Relaxed structures from a DFT study of BP (F-43m); in shear on (111) along [-1-12]

They can include metastable forms, forms that only their symmetry keeps from distorting, and reference structures, such as a clean host or a free molecule. Many lattices were held, and may come from another functional.

The crystal (BP), relaxed in r2SCAN with its shear strain held at 1.4% and its other strains free:
{"group": "Cm", "cell": {"a": 5.559, "b": 3.203, "c": 3.186, "beta": 124.75}, "sites": [["B", "2a", 0.4998, 0.5, 0], ["P", "2a", 0.2502, 0, 0.75]]}

The crystal (BP), relaxed in r2SCAN with its shear strain held at 3.5% and its other strains free:
{"group": "Cm", "cell": {"a": 5.565, "b": 3.199, "c": 3.157, "beta": 123.95}, "sites": [["B", "2a", 0.4995, 0.5, 0.0001], ["P", "2a", 0.2505, 0, 0.7499]]}

The crystal (BP), relaxed in r2SCAN with its shear strain held at 7% and its other strains free:
{"group": "Cm", "cell": {"a": 5.569, "b": 3.192, "c": 3.112, "beta": 122.52}, "sites": [["B", "2a", 0.4991, 0.5, 0.0007], ["P", "2a", 0.2509, 0, 0.7493]]}

The crystal (BP), relaxed in r2SCAN with its shear strain held at 10.5% and its other strains free:
{"group": "Cm", "cell": {"a": 5.57, "b": 3.187, "c": 3.069, "beta": 121.02}, "sites": [["B", "2a", 0.4986, 0.5, 0.0013], ["P", "2a", 0.2514, 0, 0.7487]]}

The crystal (BP), relaxed in r2SCAN with its shear strain held at 14% and its other strains free:
{"group": "Cm", "cell": {"a": 5.562, "b": 3.182, "c": 3.032, "beta": 119.39}, "sites": [["B", "2a", 0.4981, 0.5, 0.0023], ["P", "2a", 0.2519, 0, 0.7477]]}

The crystal (BP), relaxed in r2SCAN with its shear strain held at 17.5% and its other strains free:
{"group": "Cm", "cell": {"a": 5.55, "b": 3.179, "c": 3.0, "beta": 117.65}, "sites": [["B", "2a", 0.4974, 0.5, 0.0035], ["P", "2a", 0.2526, 0, 0.7465]]}

The crystal (BP), relaxed in r2SCAN with its shear strain held at 21% and its other strains free:
{"group": "Cm", "cell": {"a": 5.529, "b": 3.177, "c": 2.971, "beta": 115.8}, "sites": [["B", "2a", 0.4963, 0.5, 0.0043], ["P", "2a", 0.2537, 0, 0.7457]]}

The crystal (BP), relaxed in r2SCAN with its shear strain held at 24.5% and its other strains free:
{"group": "Cm", "cell": {"a": 5.506, "b": 3.175, "c": 2.946, "beta": 113.9}, "sites": [["B", "2a", 0.4942, 0.5, 0.0044], ["P", "2a", 0.2558, 0, 0.7456]]}

The crystal (BP), relaxed in r2SCAN with its shear strain held at 28% and its other strains free:
{"group": "Cm", "cell": {"a": 5.49, "b": 3.171, "c": 2.929, "beta": 112.0}, "sites": [["B", "2a", 0.0091, 0, 0.9989], ["P", "2a", 0.2409, 0.5, 0.2511]]}

The crystal (BP), relaxed in r2SCAN with its shear strain held at 31.5% and its other strains free:
{"group": "Cm", "cell": {"a": 5.501, "b": 3.166, "c": 2.936, "beta": 110.1}, "sites": [["B", "2a", 0.4835, 0.5, 0.986], ["P", "2a", 0.2665, 0, 0.764]]}

The crystal (BP), relaxed in r2SCAN with its shear strain held at 26.25% and its other strains free:
{"group": "Cm", "cell": {"a": 5.496, "b": 3.174, "c": 2.938, "beta": 112.93}, "sites": [["B", "2a", 0.0071, 0, 0.997], ["P", "2a", 0.2429, 0.5, 0.253]]}

The crystal (BP), relaxed in PBEsol with its shear strain held at 1.4% and its other strains free:
{"group": "Cm", "cell": {"a": 5.542, "b": 3.193, "c": 3.177, "beta": 124.75}, "sites": [["B", "2a", 0.4998, 0.5, 0], ["P", "2a", 0.2502, 0, 0.75]]}

The crystal (BP), relaxed in PBEsol with its shear strain held at 3.5% and its other strains free:
{"group": "Cm", "cell": {"a": 5.549, "b": 3.188, "c": 3.148, "beta": 123.95}, "sites": [["B", "2a", 0.4994, 0.5, 0.0002], ["P", "2a", 0.2506, 0, 0.7498]]}

The crystal (BP), relaxed in PBEsol with its shear strain held at 7% and its other strains free:
{"group": "Cm", "cell": {"a": 5.554, "b": 3.181, "c": 3.102, "beta": 122.54}, "sites": [["B", "2a", 0.4989, 0.5, 0.0007], ["P", "2a", 0.2511, 0, 0.7493]]}

The crystal (BP), relaxed in PBEsol with its shear strain held at 10.5% and its other strains free:
{"group": "Cm", "cell": {"a": 5.556, "b": 3.174, "c": 3.06, "beta": 121.04}, "sites": [["B", "2a", 0.4983, 0.5, 0.0015], ["P", "2a", 0.2517, 0, 0.7485]]}

The crystal (BP), relaxed in PBEsol with its shear strain held at 14% and its other strains free:
{"group": "Cm", "cell": {"a": 5.547, "b": 3.169, "c": 3.021, "beta": 119.41}, "sites": [["B", "2a", 0.4978, 0.5, 0.0026], ["P", "2a", 0.2522, 0, 0.7474]]}

The crystal (BP), relaxed in PBEsol with its shear strain held at 17.5% and its other strains free:
{"group": "Cm", "cell": {"a": 5.531, "b": 3.165, "c": 2.986, "beta": 117.68}, "sites": [["B", "2a", 0.4966, 0.5, 0.0036], ["P", "2a", 0.2534, 0, 0.7464]]}

The crystal (BP), relaxed in PBEsol with its shear strain held at 21% and its other strains free:
{"group": "Cm", "cell": {"a": 5.511, "b": 3.161, "c": 2.954, "beta": 115.87}, "sites": [["B", "2a", 0.4951, 0.5, 0.0046], ["P", "2a", 0.2549, 0, 0.7454]]}

The crystal (BP), relaxed in PBEsol with its shear strain held at 24.5% and its other strains free:
{"group": "Cm", "cell": {"a": 5.485, "b": 3.159, "c": 2.925, "beta": 113.98}, "sites": [["B", "2a", 0.4934, 0.5, 0.0053], ["P", "2a", 0.2566, 0, 0.7447]]}

The crystal (BP), relaxed in PBEsol with its shear strain held at 28% and its other strains free:
{"group": "Cm", "cell": {"a": 5.47, "b": 3.156, "c": 2.9, "beta": 112.13}, "sites": [["B", "2a", 0.4899, 0.5, 0.0027], ["P", "2a", 0.2601, 0, 0.7473]]}

The crystal (BP), relaxed in PBEsol with its shear strain held at 25.62% and its other strains free:
{"group": "Cm", "cell": {"a": 5.479, "b": 3.159, "c": 2.917, "beta": 113.38}, "sites": [["B", "2a", 0.4925, 0.5, 0.0047], ["P", "2a", 0.2575, 0, 0.7453]]}

The crystal (BP), relaxed in RPBE with its shear strain held at 1.4% and its other strains free:
{"group": "Cm", "cell": {"a": 5.605, "b": 3.23, "c": 3.213, "beta": 124.75}, "sites": [["B", "2a", 0.4998, 0.5, 0], ["P", "2a", 0.2502, 0, 0.75]]}

The crystal (BP), relaxed in RPBE with its shear strain held at 3.5% and its other strains free:
{"group": "Cm", "cell": {"a": 5.611, "b": 3.226, "c": 3.184, "beta": 123.95}, "sites": [["B", "2a", 0.4995, 0.5, 0.0001], ["P", "2a", 0.2505, 0, 0.7499]]}

The crystal (BP), relaxed in RPBE with its shear strain held at 7% and its other strains free:
{"group": "Cm", "cell": {"a": 5.616, "b": 3.219, "c": 3.137, "beta": 122.53}, "sites": [["B", "2a", 0.499, 0.5, 0.0006], ["P", "2a", 0.251, 0, 0.7494]]}

The crystal (BP), relaxed in RPBE with its shear strain held at 10.5% and its other strains free:
{"group": "Cm", "cell": {"a": 5.616, "b": 3.213, "c": 3.094, "beta": 121.02}, "sites": [["B", "2a", 0.4985, 0.5, 0.0013], ["P", "2a", 0.2515, 0, 0.7487]]}

The crystal (BP), relaxed in RPBE with its shear strain held at 14% and its other strains free:
{"group": "Cm", "cell": {"a": 5.609, "b": 3.208, "c": 3.056, "beta": 119.39}, "sites": [["B", "2a", 0.498, 0.5, 0.0023], ["P", "2a", 0.252, 0, 0.7477]]}

The crystal (BP), relaxed in RPBE with its shear strain held at 17.5% and its other strains free:
{"group": "Cm", "cell": {"a": 5.595, "b": 3.205, "c": 3.023, "beta": 117.66}, "sites": [["B", "2a", 0.4973, 0.5, 0.0035], ["P", "2a", 0.2527, 0, 0.7465]]}

The crystal (BP), relaxed in RPBE with its shear strain held at 21% and its other strains free:
{"group": "Cm", "cell": {"a": 5.574, "b": 3.203, "c": 2.993, "beta": 115.82}, "sites": [["B", "2a", 0.4961, 0.5, 0.0044], ["P", "2a", 0.2539, 0, 0.7456]]}

The crystal (BP), relaxed in RPBE with its shear strain held at 24.5% and its other strains free:
{"group": "Cm", "cell": {"a": 5.546, "b": 3.201, "c": 2.966, "beta": 113.91}, "sites": [["B", "2a", 0.494, 0.5, 0.0045], ["P", "2a", 0.256, 0, 0.7455]]}

The crystal (BP), relaxed in RPBE with its shear strain held at 28% and its other strains free:
{"group": "Cm", "cell": {"a": 5.533, "b": 3.195, "c": 2.949, "beta": 112.0}, "sites": [["B", "2a", 0.0098, 0, 0.9997], ["P", "2a", 0.2402, 0.5, 0.2503]]}

The crystal (BP), relaxed in RPBE with its shear strain held at 25.62% and its other strains free:
{"group": "Cm", "cell": {"a": 5.543, "b": 3.199, "c": 2.961, "beta": 113.3}, "sites": [["B", "2a", 0.4931, 0.5, 0.0034], ["P", "2a", 0.2569, 0, 0.7466]]}
